First-principles data

gas-to-solid reaction forming one WSi<sub>2</sub>(s) from WCl<sub>6</sub>(g) and 5/3 Si<sub>3</sub>H<sub>8</sub>(g), with 3 SiCl<sub>2</sub>(g) and 20/3 H<sub>2</sub>(g) as by-products; CCSD(T) with measured sublimation enthalpies and rev-vdW-DF2's formation energy of the solid; heat of reaction at 298 K (ΔH) -2.20 eV
orthorhombic Nb<sub>3</sub>B<sub>4</sub> (niobium boride) (Immm, no. 71); RPBE (remark: not checked against measurements); ballistic conductance per unit area across the (111) plane 0.726 ×10¹⁵ S/m²; ⟨G/A⟩ in the ballistic limit, averaged over all plane normals 0.713 ×10¹⁵ S/m²
gaseous WF6(NHMe2), name: (dimethylamine)hexafluorotungsten; binary-encounter-Bethe (BEB) theory on G0W0 levels//ωB97X-D3(BJ) (remark: not checked against measurements); maximum total ionisation cross section by electron impact 19.1 Å²; position of the maximum in the electron ionisation cross-section 102 eV
Co(0001) (clean surface), C atom (bonded to O and 2 C, and to Co of the surface; one of 2 alike) of intact adsorbed acetylacetone (enol), adsorbed at an areal density of 1.19/nm²; r2SCAN ΔSCF on r2SCAN+rVV10 geometries (remark: not checked against measurements); core-level C 1s binding-energy shift (relative to C bonded to O and 2 C in gaseous Hacac, C-O 1.25 Å, C-C 1.43 to 1.50 Å, after adding the adsorbate-free surface's work function) -2.52 eV; initial-state part of the C 1s shift (relative to C bonded to O and 2 C in gaseous Hacac, C-O 1.25 Å, C-C 1.43 to 1.50 Å, after adding the adsorbate-free surface's work function) 1.08 eV; final-state (screening) part of the C 1s shift (relative to C bonded to O and 2 C in gaseous Hacac, C-O 1.25 Å, C-C 1.43 to 1.50 Å, after adding the adsorbate-free surface's work function) -3.60 eV
amorphous In-Zn mixed oxide with a molar In-to-Zn ratio of 2:1, O atom (bonded to 4 In and 1 Zn; 3.38 Å from the defect) at interstitial H (charge +1; as a hydroxyl; nearest metals Zn at 2.4 Å, Zn at 2.5 Å, In at 2.6 Å, Zn at 2.6 Å and Zn at 3.0 Å); HSE06 on r2SCAN geometries (remark: such values missed their lab check; a learned potential made the glass; the sign means little, as η is near 1); C_Q(¹⁷O) -1.14 MHz
amorphous TiSi2O6, one Cl2 molecule, at one cell's lowest site, centred 2.98 Å from the nearest atom of the undisturbed glass, closest contact Cl to O 3.22 Å; r2SCAN on r2SCAN+rVV10 geometries (remark: not checked against measurements; a learned potential made the glass; bonds of the glass change; for the intact gas, which may also react with the glass); E<sub>sol</sub> (vs. free gas, < 0 if bound) -0.11 eV
hydroxylated α-cristobalite SiO<sub>2</sub>(101) (single silanols, 4.9 OH/nm²), band of the umbrella of CH3 bonded to N (6 modes per cell) at the reacting site after the step Al-O-H* + Hf(NMe2)4 → Al-O-Hf(NMe2)3* + HNMe2 (earlier: AlMe3 monomer binds at O-H and loses Me as CH4, then H2O replaces the grafted group's Me with OH, releasing CH4 (twice)), supercell cross-section 1.6 nm²; r2SCAN+rVV10 (remark: such values missed their lab check in r2SCAN+rVV10; the product may have lower forms); harmonic vibrational frequency of the band's lowest mode 1425 cm^-1; highest harmonic normal-mode frequency within the band 1456 cm^-1
monoclinic HfO<sub>2</sub>(001) after amination, with bridge-bonded NH<sub>2</sub> at 3.8 nm⁻² and bridge-bonded OH at 3.8 nm⁻², surface N atom (bonded to 3 H and Hf; 1.0 Å above the adsorbate-free surface's top heavy atom) beside reacted HF (split into F (on Hf) and H (on N)), adsorbed at an areal density of 0.95/nm²; PBEsol ΔSCF on r2SCAN+rVV10 geometries (remark: its lab check passed, but had no case like this; the surface is metastable, as it has a lower form; other products may be lower); N 1s BE (vs. E<sub>vac</sub> of the adsorbate-free surface, one-point calibration to experiment) 405.05 eV